{"formula": "Zr3STe5", "sg": "P3m1", "case": "-1% biaxial strain in the (0001) plane", "xc": "DFT (LDA)", "calculated band gap [eV]": 0.00}
{"formula": "zinc-blende magnesium monoxide", "experimental value": "MgO (Fm-3m): band gap = 7.8 eV (direct)", "xc": "DFT-r2SCAN", "calculated band gap [eV]": 4.35}
{"formula": "Si₄SSe₇", "sg": "C2, no. 5", "xc": "HSE06@PBE", "calculated band gap [eV]": 3.44}
{"formula": "Pt₂SnS₆", "sg": "P-3m1, no. 164", "xc": "optB88-vdW", "calculated band gap [eV]": 0.29}